Calculated properties

When the indium titanium nitride InTi3N2 (P63/mmc) (double counting: following, bands: r2scan, kelvin: 600, wavelength: 5000) is calculated with r2SCAN+DMFT at 600 K with no U on the anions, paramagnetic, from the conductivity under 0.5 eV, the DMFT plasma energy from the partial conductivity sum rule with a cutoff of 0.5 eV is 3.75 eV. We ran r2SCAN+DMFT at 600 K with a fixed double counting, paramagnetic, from the conductivity under 0.5 eV on NbFeB (P-62m) and found that its DMFT plasma energy from the partial conductivity sum rule with a cutoff of 0.5 eV is 3.53 eV. When Ti5CN4 (R-3m) is calculated with r2SCAN+DMFT at 600 K with no U on the anions, paramagnetic, from the conductivity under 0.5 eV, the DMFT plasma energy from the partial conductivity sum rule with a cutoff of 0.5 eV is 6.52 eV. We ran r2SCAN+DMFT at 600 K with a fixed double counting, paramagnetic, from the conductivity under 0.5 eV on the iron aluminum germanide Fe4AlGe (C2/m) and found that its DMFT plasma energy from the partial conductivity sum rule with a cutoff of 0.5 eV is 4.32 eV. We ran r2SCAN+DMFT at 600 K with no U on the anions, paramagnetic, from the conductivity under 0.5 eV on the zirconium titanium nitride ZrTi3N3 (R3m) (double counting: following, bands: r2scan, kelvin: 600, wavelength: 5000) and found that its DMFT plasma energy from the partial conductivity sum rule with a cutoff of 0.5 eV is 3.78 eV. When B2 HgMn is calculated with r2SCAN+DMFT at 600 K with a fixed double counting, paramagnetic, from the conductivity under 0.5 eV, the DMFT plasma energy from the partial conductivity sum rule with a cutoff of 0.5 eV is 3.74 eV. When Fe7Al intermetallic (Im-3m) is calculated with r2SCAN+DMFT at 600 K with a fixed double counting, paramagnetic, from the conductivity under 0.5 eV, the DMFT plasma energy from the partial conductivity sum rule with a cutoff of 0.5 eV is 4.71 eV. When the cobalt vanadium silicide Co2VSi (Fm-3m) is calculated with r2SCAN+DMFT at 600 K with a fixed double counting, paramagnetic, from the conductivity under 0.5 eV, the DMFT plasma energy from the partial conductivity sum rule with a cutoff of 0.5 eV is 3.75 eV.